Calculated properties

With HISS, we obtain for V_Ga near the interface of SiO₂ on the polar faces of Al₀.₂₅Ga₀.₇₅N (0.8 Å into the Al0.25Ga0.75N from interface 1, the metal face, (0001), of Al0.25Ga0.75N against SiO2, at a site bonded to 3 N + 1 O, Fermi level at the VBM of Al0.25Ga0.75N, against α-Ga) (remark: one site in one model; the defect moves or rebonds away from this site; includes a wider rearrangement of the stack; not converged with the cell's size; a hybrid's energy for a metal is a doubtful reference; not checked against measurements) a ΔE_f, charge state +4 of -0.64 eV and a ΔE_f, charge state +3 of -0.47 eV.

Calculations on a complex of Mn replacing Ga and a missing Ga atom (MnGa–VGa) in GaN (gallium nitride) (charge +2, spin 5/2, about Cs symmetry, nucleus: Ga with 4 N at 1.92 to 2.00 Å, 3.17 Å from the atom with the most spin, mean of 2 alike) with DD-PBE0 on HSE06 geometries (remark: a state with opposed spins is lower; the ground state is unsure) yield a ⁶⁹Ga quadrupolar coupling constant C_Q of 27.8 MHz and a spin density integrated over the atom's Voronoi cell of 0.010 electrons.

With HISS + one-dimensional multiphonon theory with HSE06 coupling, we obtain for C replacing O (CO) in baddeleyite (zirconia) (4-fold Zr-coordinated O site, mean distance 2.21 Å, total magnetic moment 1 μB for q = -1 and 0 μB for q = -2) (remark: one charge is never the lowest (negative U); such values missed their lab check badly, and real capture can be far faster) a direct nonradiative multiphonon electron capture cross section at T = 300 K, initial charge state -1 of 6.5e-23 cm².

Calculations on N on O's site next to Y on Zr's site in HfZrO4 (space group Pc) (polar orthorhombic phase, Hf and Zr in alternate (001) planes, charge +3, at a 3-fold site of O, C1 symmetry) with RPBE at r2SCAN's lattice yield a mean separation of the defect's nitrogen atom from 2 neighbouring oxygen atoms of 1.362 angstrom.

With optB88-vdW//rev-vdW-DF2, we obtain for the reaction BH3* → BH2* + H* on Mo(110) precovered with 2.7 N(CH3)2 per nm² (1.12 nm² cell) (remark: not checked against measurements) a surface reaction energy ΔE, each adsorbate in its own cell of -0.24 eV.

Calculations on a regular Al-O bond near the interface of an amorphous Al₂O₃ film on SnO(001) (0.4 Å into the amorphous Al2O3 from interface 1, total charge 0, reaction: Al-O + H2 → Al-H + H-O) with RPBE (remark: one path at one site in one model; an end point may not be fully relaxed; may include a change elsewhere in the stack; no saddle lies above both ends; not checked against measurements) yield a forward energy barrier of 0.16 eV.

Calculations on P on C's site next to Ti on Si's site in 4H-SiC (space group P63mc) (4H polytype, charge 0, spin 1/2, on the quasi-cubic site of C and the quasi-cubic site of Si, about Cs symmetry, nucleus: Si with 4 C at 1.84 to 1.94 Å, 2.69 Å from the atom with the most spin, mean of 2 alike) with PBEsol on HSE06 geometries (remark: not fully relaxed; the isotropic part lacks core polarization) yield an isotropic ²⁹Si hyperfine parameter A_iso of -25.8 MHz and an axial spin-dipolar term b of the ²⁹Si A-tensor (A∥ = a_iso + 2b) of -0.61 MHz.

Calculations on solid Os(cod)(acac)2 (molecular crystal, space group P21/c, 4 formula units per primitive cell, hypothetical packing copied from the Ru analogue) with rev-vdW-DF2 yield a density of 1.898 g/cm³ and a unique-axis lattice constant of 15.966 angstrom.

With PBEsol with a finer k-mesh on r2SCAN+rVV10 geometries, we obtain for the short-circuited W(110)/Pca2_1-Hf₀.₅Zr₀.₅O₂(001)/W(110) heterostructure (8 cation planes thick, ordered alloy, bcc W strained to fit the film, single domain, polarization counted from cubic fluorite, with Sn in place of all the outermost cations at its top interface, at the bottom electrode) (remark: the same calculation in r2SCAN+rVV10 missed its lab check; an interface reacted; includes any change in the interface's bonding) an electron barrier with polarization pointing away from the electrode minus that with it pointing toward the electrode of -0.28 eV.

With PBEsol, we obtain for the band of the bend of NH bonded to two Si (the higher in wavenumber of 2 such; one mode per cell) at the reacting site before the step N-H* + N-Hf(NH2)3* → (N)2Hf(NH2)2* + NH3 (earlier: HfCl4 binds at N-H and loses Cl as HCl, then NH3 replaces the grafted group's Cl with NH2, releasing HCl (three times)) on β-Si₃N₄(0001) (NH₂: 6.0 nm⁻², NH: 6.0 nm⁻²) (computational cell 1.5 nm² in area) (remark: not checked against measurements) an infrared intensity per cell for polarization perpendicular to the surface of 0.1 km/mol.

With r2SCAN, we obtain for C on Al's site next to Ca on Al's site in alpha-Al2O3 (space group R-3c) (charge -3, C1 symmetry) a length of the shortest C–O bond at the defect center of 1.409 angstrom and a net spin magnetic moment of 1 μB.

Calculations on Sn replacing La (SnLa) in A-lanthanum oxide (charge -2, spin 1/2, about C1 symmetry, nucleus: La with 7 O at 2.34 to 3.04 Å, 3.67 Å from the atom with the most spin) with DD-PBE0 on HSE06 geometries (remark: this charge is never the stable one; the isotropic part lacks core polarization) yield a ¹³⁹La isotropic hyperfine coupling constant of 19.8 MHz and an anisotropic HF constant b of ¹³⁹La (defined by A∥ = a + 2b) of 4.88 MHz.

With HSE06 on r2SCAN+rVV10 geometries, we obtain for 2H-WSe₂ (P63/mmc) containing 2.0×10²¹ cm⁻³ substitutional Cl_Se defects (6.25% of Se sites) (bulk layered compound, periodic impurities in the neutral charge state, lattice vectors from r2SCAN+rVV10 before doping, SOC off) (remark: not checked against measurements) a K→H conduction valley energy at fraction 0.25 relative to the conduction band edge (undoped host) of 0.259 eV, a doped-minus-undoped energy of the conduction valley at 0.25 of the way from K to H relative to the conduction band edge of 0.297 eV, an energy depth of the K valence valley under the valence band edge, undoped host of 0.192 eV and a change in the K-point valence valley depth below the VBM due to doping of -0.043 eV.

Calculations on substitutional Sb on the Ru site in amorphous Ru₈₀P₂₀ (site average) with PBEsol on r2SCAN geometries (remark: not checked against measurements; a learned potential made the glass; some hops end in hardly any well; sites were chosen for an easy hop of the host's atom) yield a migration barrier into a neighboring Ru vacancy of 0.57 eV.

Calculations on the ligand transfer F* + TiCl4 → Cl* + TiFCl3, which hands Cl to a top Sn atom (originally bonded to 5 O and 1 F) on fluorinated (110)-oriented rutile SnO₂ with a surface fluorine concentration of 9.3 atoms nm⁻² (periodic surface cell, 1.29 nm² in area) with transition-state theory on HSE06-D3(BJ)//r2SCAN+rVV10 (remark: r2SCAN+rVV10 missed its lab check on barriers; a higher saddle may lie on the way; sensitive to the slab's thickness) yield a log10 of the pseudo-first-order rate constant in s⁻¹ per free site, from the gas at 1 Torr and 150 °C of 1.3, a log10 of the pseudo-first-order rate constant in s⁻¹ per free site, from the gas at 1 Torr and 250 °C of 1.2, a log10 of the pseudo-first-order rate constant in s⁻¹ per free site, from the gas at 1 Torr and 350 °C of 1.1, a log10 of the rate constant (s⁻¹) from the adsorbed state at 150 °C of 7.0, a log10 of the rate constant (s⁻¹) from the adsorbed state at 250 °C of 7.9 and a log10 of the rate constant (s⁻¹) from the adsorbed state at 350 °C of 8.6.

Calculations on the Cu(001)/P4mm-PbZr₀.₅Ti₀.₅O₃(001)/Cu(001) junction in short circuit (16 cation planes thick, ending in (Zr,Ti)O2 below and PbO above, ordered alloy, fcc Cu strained to fit the film, single domain, polarized toward the top interface, planes counted from the interface that the polarization points away from) with r2SCAN+rVV10 (remark: not checked against measurements) yield a cation ⟨q_Bader⟩ in cation layer 1 of 2.38 e, a cation ⟨q_Bader⟩ in cation layer 2 of 1.41 e, a cation ⟨q_Bader⟩ in cation layer 3 of 2.46 e, a cation ⟨q_Bader⟩ in cation layer 4 of 1.40 e, a cation ⟨q_Bader⟩ in cation layer 5 of 2.46 e and a cation ⟨q_Bader⟩ in cation layer 6 of 1.40 e.

With PW6B95-D3(BJ)//ωB97X-D3(BJ), we obtain for the gas-phase reaction Hf(CH3CH(CH3)O)4 + SiH3NHSiH3 → Hf(CH3CH(CH3)O)3(N(SiH3)2) + CH3CH(CH3)OH (second reactant: a molecular model of an imide bridge; surface modeled: silicon nitride) (remark: not checked against measurements; the saddle lies below the separated products) an activation enthalpy ΔH‡ at 298 K for the singlet pathway from isolated reactants of -2.6 kJ mol⁻¹.

With HSE06+D3(BJ)//r2SCAN+rVV10, we obtain for Re_4/CH₃–Si(111) (one CH₃ on each top-layer Si atom) (lowest-energy structure found, unreacted with the surface) (remark: the same calculation in r2SCAN+rVV10 missed its lab check; may include a change of the surface itself; rests on an intact structure that is metastable against reacting with the surface) a cluster binding energy per atom vs. separated adatoms on the surface (positive = bound) of 2.39 eV and a dissociation energy into adsorbed 2-atom and 2-atom clusters of 5.17 eV.

Calculations on the reaction Rh(acac)3* → Rh(CH3C(O)CHC(CH2)O)(acac)2* + H* on Rh(211) precovered with 10.1 H per nm² (1.78 nm² cell, acac: acetylacetonate) with optB88-vdW//rev-vdW-DF2 (remark: the same calculation in rev-vdW-DF2 missed its lab check on clean surfaces' barriers; any barrier to entering the layer is left out) yield an apparent activation barrier, referenced to the gas-phase reactant of -1.47 eV.

With r2SCAN, we obtain for an O atom (bonded to 2 In and 2 Zn; 3.97 Å from the defect) at interstitial H (charge +1; as a hydroxyl; nearest metals Zn at 2.5 Å, In at 2.6 Å, In at 2.6 Å, Zn at 2.7 Å and In at 2.8 Å) in amorphous oxide of In and Zn in the atomic ratio 2:1 (remark: not checked against measurements; a learned potential made the glass; without the cell's charged background, about 0.2 eV higher per unit of positive charge; with the core hole its sign may differ) an initial-state chemical shift of the O 1s binding energy from its mean in the defect-free film of 0.32 eV and a change in the atom's initial-state O 1s binding energy on introducing the defect of 0.09 eV.

With r2SCAN, we obtain for an O vacancy with added Cl near the interface of Al2SiO5 on GaN(0001) (0.8 Å into the amorphous Al2SiO5 from interface 1, the Ga face, (0001), of GaN against Al2SiO5) (remark: one site in one model; not checked against measurements) an energy gain on capture of a free Cl atom (positive if bound) without change of the charge state +1 of 3.60 eV and a binding energy relative to an isolated Cl atom with the Fermi level at the conduction band minimum of GaN (positive = bound) of 3.43 eV.

Calculations on HF/H₃PO₄ attack on the Si–O bond of Si(NH₂)(OH)₂–OSiH₃ (SiON cluster model) in water (3 more waters included explicitly, 1 mol dm⁻³ etchant with its components already associated, proceeds associatively) with ωB97M-V/C-PCM//B3LYP-D4 (remark: this method missed its lab check; probably overstates the barrier, as another protonated group would leave first) yield a Gibbs free energy barrier at 25 °C (largest rise from the reactants or any preceding minimum, including off-path minima) of 66.4 kJ mol⁻¹ and a lg(k/s⁻¹) per bond from Eyring theory at 25 °C and c(preassociated etchant) = 1 mol/L of 1.2.

With rev-vdW-DF2, we obtain for the reaction SiBrI3* → SiI3* + Br* on Si-terminated hexagonal MoSi2(10-11) a transition-state Br–Si bond length for the bond being broken of 2.42 angstrom, a TS imaginary mode frequency with a frozen slab (absolute value) of 63 cm^-1, a transition-state net Bader charge of the adsorbate of -0.20 e and a ZPE(TS) − ZPE(reactant state) of -0.02 eV.

With harmonic transition-state theory on RPBE//rev-vdW-DF2, we obtain for the reaction Ru(hfac)2(CO)2* → Ru(hfac)(CO)2* + hfac* on Ru(0001) precovered with 0.6 hfac per nm² (1.59 nm² cell, hfac: hexafluoroacetylacetonate) (remark: any barrier to entering the layer is left out; DFT didn't follow the whole path; may be too fast, as any rise to the separated fragments isn't counted) a log10 of the reactive sticking probability at 300 °C, assuming no blocking by the layer of -22.5.